DFT results

Q: What does HISS give for a Si dangling bond (backed by one Ge, one O and one Si) with B in place of the Si near the interface of HfO2/SiO2 on Si0.75Ge0.25(001) strained to Si (0.6 Å into the Si0.75Ge0.25 from interface 1, the upper (001) face of Si0.75Ge0.25 against SiO2) (remark: one site in one model; shallow levels aren't counted)?
A: The stable charge across the gap of Si0.75Ge0.25 is 0.00 e.

Task: estimate the a collision-limit estimate on r2SCAN-D4//PBE0-D3(BJ) result for the gas-phase reaction GaH2(NEtMe) → GaH2 + NEtMe (remark: not checked against measurements).
Answer: log10 of an upper bound on the high-pressure rate constant in s⁻¹ (200 °C) -15.7, log10 of an upper bound on the high-pressure rate constant in s⁻¹ (300 °C) -9.7 and log10 of an upper bound on the high-pressure rate constant in s⁻¹ (400 °C) -5.5

Task: estimate the harmonic transition-state theory on optB88-vdW//rev-vdW-DF2 result for the reaction AlCl2* + CuI* → AlCl2I* + Cu* on the Al-terminated θ-CuAl2(001) surface (remark: the same calculation in rev-vdW-DF2 missed its lab check on barriers; the saddle is only one stage's, and another may be higher; DFT didn't follow the whole path).
Answer: log10 of the forward rate constant in s⁻¹ (200 °C, per site at unit coverages) 6.0, log10 of the forward rate constant in s⁻¹ (300 °C, per site at unit coverages) 7.1 and log10 of the forward rate constant in s⁻¹ (400 °C, per site at unit coverages) 7.8

Task: estimate the HSE result for a Mo$_{\mathrm{In}}$ center in ordered In$_{0.125}$Al$_{0.875}$N (Cm) (ordered alloy, chemical potentials referenced to the elemental phases) (remark: a hybrid suits this metal reservoir poorly; not checked against measurements).
Answer: formation energy with Fermi level in mid gap 0.35 eV, most stable charge with Fermi level in mid gap 1 e, formation energy with Fermi level at valence band top (charge +3) -4.60 eV, formation energy with Fermi level at valence band top (charge +2) -3.59 eV, formation energy with Fermi level at valence band top (charge +1) -1.93 eV and formation energy with Fermi level at valence band top (charge 0) 1.72 eV

Task: estimate the LAK on r2SCAN geometries result for an O atom (neighbours Zn at 1.98 Å (which has 4 O), In at 2.09 Å (4 O), In at 2.10 Å (5 O); 3.52 Å from the defect) at an O vacancy holding one H (charge 0; as H on metal; the missing O was bonded to 1 In, 1 Ga and 1 Zn; nearest metals Zn at 1.9 Å, In at 2.3 Å, Ga at 3.2 Å, In at 3.7 Å and In at 3.8 Å) in reduced-density amorphous InGaZnO$_4$ (ρ = 5.24 g cm⁻³) (remark: not checked against measurements; a learned potential made the glass; it may ionize in a larger cell; this form is never the stable one in HSE06).
Answer: isotropic ¹⁷O hyperfine coupling -91.0 MHz, principal ¹⁷O hyperfine value (smallest in size) -88.0 MHz, principal ¹⁷O hyperfine value (middle in size) -89.0 MHz and principal ¹⁷O hyperfine value (largest in size) -96.0 MHz

Q: What does harmonic transition-state theory on optB88-vdW//rev-vdW-DF2 give for the reaction Ti(N(CH3)2)4* → Ti(N(CH3)2)3* + N(CH3)2* on Si-terminated C54-TiSi2(111) (remark: the same calculation in rev-vdW-DF2 missed its lab check on barriers)?
A: The log10 of the forward rate constant in s⁻¹ (200 °C) is 9.8, the log10 of the forward rate constant in s⁻¹ (300 °C) is 10.4, the log10 of the forward rate constant in s⁻¹ (400 °C) is 10.8, the log10 of the backward rate constant in s⁻¹ (300 °C, per site at unit coverages) is 7.9 and the log10 of the reaction probability per collision from the gas (300 °C) is 0.0.

Q: What does harmonic transition-state theory on r2SCAN+rVV10//rev-vdW-DF2 give for breakdown of CCHCHCHCCHCHC* into CHCHCHC* and CCHCHC* on an Rh(111) surface carrying a preadsorbed O layer of 6.0 atoms per nm² (1.01 nm² surface supercell) (remark: the same calculation in rev-vdW-DF2 missed its lab check on clean surfaces' barriers; the layer rearranges into a higher form than its reference, and a lower one may exist; the slab's lower magnetic state isn't used; may be too fast, as any rise to the separated fragments isn't counted)?
A: The log10 of the backward rate constant in s⁻¹ (300 °C, per site at unit coverages) is 5.1.

Task: estimate the r2SCAN+rVV10 result for AlMe3 adsorbed on hydroxylated α-Al2O3(0001), with 15.3 bridging OH per nm² (molecular adsorption, coverage 0.73 nm⁻²).
Answer: deformation energy of the surface 0.39 eV, deformation energy of the adsorbate 0.69 eV, interaction energy of the deformed adsorbate and surface -2.79 eV and nonlocal dispersion term of the adsorption energy -0.39 eV

Q: What does r2SCAN+rVV10 on rescaled r2SCAN geometries give for the V_Os–B complex in OsAl (Pm$\bar{3}$m) (remark: not checked against measurements)?
A: The log10 of the vacancies per host atom needed to trap half of the B (100 °C) is -12.7, the log10 of the vacancies per host atom needed to trap half of the B (400 °C) is -7.9 and the log10 of the vacancies per host atom needed to trap half of the B (800 °C) is -5.7.

Task: estimate the PBE0-D3(BJ)/SMD//B3LYP-D4 result for the H$_2$SO$_4$-assisted Si-O hydrolysis step in aqueous etching of SiO$_2$ (modeled by the SiF$_3$-OSiH$_3$ cluster) (3 additional explicit water molecules, 1 M preassociated etchant, associative pathway) (remark: this method missed its lab check; no saddle was found, so a constrained structure stands in for it).
Answer: Gibbs energy of the fourth transition state relative to the separated reactants (Si-O breaks, 25 °C) 44.8 kJ/mol

Task: estimate the r2SCAN+rVV10 result for the reaction O-SiH(NMe2)2* + O3 → O-Si(NMe2)2(OOOH)* (oxidant's insertion; following O-H* + SiH(NMe2)3 → O-SiH(NMe2)2* + HNMe2; the grafted Si is bonded to one O of the surface) on α-cristobalite SiO$_2$(101) with 4.9 Q3 silanols (single Si-OH) per nm² (surface cell area 1.63 nm²).
Answer: Si-O distance at the transition state (a bond that the reaction forms) 3.52 Å, H-O distance at the transition state (a bond that the reaction forms) 1.37 Å, Si-H distance at the transition state (a bond that the reaction breaks) 1.64 Å and lower bound on the transition state's imaginary frequency 657 cm-1

Task: estimate the r2SCAN-D4/SMD//B3LYP-D4 result for HF + In(OH)$_2$(OGa(OH)$_2$(H$_2$O))(H$_2$O) → Ga(OH)$_3$(H$_2$O) + InF(OH)$_2$(H$_2$O) in aqueous solution (un-ionized molecules at 1 M in pure water, without explicit solvation) (remark: checked against only a few measurements; the continuum hydrates HF too weakly).
Answer: Gibbs energy of reaction at 25 °C -4.2 kJ/mol

Task: estimate the transition-state theory on ωB97M-V//r2SCAN+rVV10 result for the reaction N-AlMe2* + NH3 + NH3 → N-AlMe(NH2)* + CH4 + NH3 (co-reactant's ligand exchange; following N-H* + AlMe3 → N-AlMe2* + CH4; the grafted Al is bonded to one N and one NH2 of the surface) on AlN(10$\bar{1}$0) surface with every top-layer Al capped by one NH$_2$ and every top-layer N capped by one H (surface cell area 0.93 nm²) (remark: r2SCAN+rVV10 missed its lab check on barriers; a higher saddle may lie on the way).
Answer: log10 of the rate constant of crossing the barrier in s⁻¹ (from the adsorbed state, 100 °C) -17.8, log10 of the rate constant of crossing the barrier in s⁻¹ (from the adsorbed state, 200 °C) -11.8, log10 of the rate constant of crossing the barrier in s⁻¹ (from the adsorbed state, 300 °C) -7.8 and log10 of the rate constant of crossing the barrier in s⁻¹ (from the adsorbed state, 400 °C) -5.0

Q: What does HSE06 on r2SCAN geometries give for an O atom (bonded to 2 In and 3 Zn at 1.96 to 2.37 Å) in amorphous InGaZnO_x (In/Ga/Zn molar ratio 5/1/3) (sample 2, generated by quenching, no defect introduced) (remark: such values missed their lab check; a learned potential made the glass)?
A: The quadrupole coupling C_Q of ¹⁷O is 1.36 MHz.

Task: estimate the HSE06-D3(BJ)//r2SCAN+rVV10 result for the reaction La* + THF(g) → La(THF)* at a top La atom (originally bonded to 9 F) on LaF3(0001) (1.33 nm² cell) (remark: not checked against measurements).
Answer: reaction energy of the ligand's uptake -0.92 eV

Q: What does r2SCAN+rVV10 give for the reaction O-H* + HfCp2Me2 → O-Hf(C5H5)2Me* + CH4 (HfCp2Me2 = bis(cyclopentadienyl)dimethylhafnium) on OH-terminated amorphous Ta$_2$O$_5$ (4.7 OH nm⁻²) (1.27 nm² surface unit cell) (remark: one patch of a glass that a learned potential made; the saddle covers only part of the step; the slab has a lower form)?
A: The H-C distance at the transition state (a bond that the reaction forms) is 1.43 Å, the Hf-O distance at the transition state (a bond that the reaction forms) is 3.43 Å, the O-H distance at the transition state (a bond that the reaction breaks) is 1.19 Å, the Hf-C distance at the transition state (a bond that the reaction breaks) is 2.36 Å, the lower bound on the transition state's imaginary frequency is 897 cm-1 and the zero-point correction to the transition-state energy (relative to the separated reactants) is -0.03 eV.